Computed values

According to r2SCAN+rVV10, Ge4SiTe6 [Cc] has a mass density of 5.21 g/cm3, a decomposition energy ΔEd (compound minus competing phases) of 144 meV per atom and an atomization energy per atom of 3.21 eV/atom.